Simulation summary

With r2SCAN, we obtain for Mg1 Sn2 Y2 (Immm) a states at the Fermi level per eV per atom of its element (Y 4d) of 0.90, a states at the Fermi level per eV per atom of its element (Sn 5s) of 0.030 and a states at the Fermi level per eV per atom of its element (Sn 5p) of 0.20.
With r2SCAN, we obtain for Hf1 Ru5 Zr4 (P4/mmm) a states at the Fermi level of 0.26 per eV per atom.
With r2SCAN, we obtain for F6 K2 Na1 Pd1 (I4/mmm) an electron density of states mass of 2.7 m_e, an effective density of conduction states at 300 K of 1.1e+20 per cm³, a distance to the next conduction band of its spin of 0.53 eV, a hole mass of 13 m_e, a hole density of states mass of 13 m_e and an effective density of valence states at 300 K of 1.1e+21 per cm³.
With r2SCAN, we obtain for Ag2 Al7 Ca2 Sr1 (R-3m) a mean Bader basin volume (Sr) of 18.8 Å³, a mean Bader basin volume (Ca) of 14.5 Å³, a mean Bader basin volume (Ag) of 25.1 Å³ and a mean Bader basin volume (Al) of 21.4 Å³.
With r2SCAN, we obtain for Cu2 O11 Ta4 (C2/c) an electron mass (at 4° from [10−1]) of 0.95 m_e, an electron mass (at 15° from [101]) of 2.5 m_e and an electron mass (along b) of 2.6 m_e.
With r2SCAN, we obtain for Ag1 Au2 Ba6 (Pnnm) a volume of 50.0 Å³ per atom.
With r2SCAN, we obtain for Au1 Ca1 Ni1 (Imma) an interband ε2 (0.5 eV) of 73, an interband ε2 (0.75 eV) of 65, an interband ε2 (1 eV) of 48, an interband ε2 (1.25 eV) of 34, an interband ε2 (1.5 eV) of 24 and an interband ε2 (2 eV) of 15.
With r²SCAN+rVV10, we obtain for C<sub>12</sub>H<sub>18</sub>Br<sub>6</sub> (P-1) an electrons per atom (filled shells, C 2p) of 3.1, an electrons per atom (filled shells, H 1s) of 0.7, a band centre from the valence band top (filled shells, H 1s) of -4.77 eV, an electrons per atom (filled shells, Br 4p) of 5.2 and a band centre from the valence band top (filled shells, Br 4p) of -1.19 eV.
Calculations on Al3 Ca2 Rh2 (C2/m) with r2SCAN yield a wavelength (dip in reflectance) of 580 nm and a reflectance (dip in reflectance) of 46 %.
With r2SCAN, we obtain for Ga3 Pd1 Pt4 Y2 (P-4m2) a colour CIELAB (L*) of 77, a colour CIELAB (a*) of 3, a colour CIELAB (b*) of 6 and a colour CIELAB (C*) of 6.
With r²SCAN+rVV10, we obtain for F2 Ni1 S2 (P-1) a log moment slope with log volume of 0.54 and a hydrostatic bulk modulus of 36.9 GPa.
Calculations on B2 Ce1 Fe3 (Cmmm) with r2SCAN yield a unscreened plasma energy of free electrons of 3.27 eV, a least unscreened plasma energy over polarisations of 2.77 eV, a lowest plasmon of 14.06 eV, a plasmonic quality −ε1/ε2 at 633 nm of 0.04, a sunlight absorbed by an opaque piece of 42 % and a daylight through a 10 nm film of 22 %.
Calculations on Pt2 Rb1 Se3 (R-3m) with r²SCAN+rVV10 yield a gap slope with pressure of -59.5 meV/GPa, a computed gap slope with log volume of 1.75 eV, a computed least direct gap slope with log volume of 1.75 eV and a hydrostatic bulk modulus of 29.4 GPa.
With r2SCAN, we obtain for Al4 Ca2 Mg1 Zn3 (P-4m2) a mean Bader charge (Ca) of 1.37 e, a mean Bader charge (Mg) of 1.45 e, a mean Bader charge (Zn) of -1.46 e and a mean Bader charge (Al) of 0.05 e.
Calculations on Ga3 Rh1 Sc4 (P4/mmm) with r2SCAN yield an absorption of a small sphere in water (400 to 700 nm) of 15 μm²/μm³ and an absorption of a small sphere in water (700 to 1350 nm) of 3.7 μm²/μm³.
Calculations on Cl6 Cu1 K2 Mn1 (I4/mmm) with r²SCAN+U yield a volume of 24.1 Å³ per atom.